Q: What does r2SCAN+rVV10 give for the (10$\bar{1}$1) surface plane of PoTe in P3$_{2}$21?
A: The surface energy per unit area is 0.37 J m⁻².

Q: What does r2SCAN with the gap of HSE06, with independent particles give for Pb$_{4}$Cu$_{2}$Se$_{5}$ in C2/m?
A: The imaginary part of the film's refractive index at 365 nm is 3.07 and the thin-film refractive index (n) at λ = 365 nm is 3.78.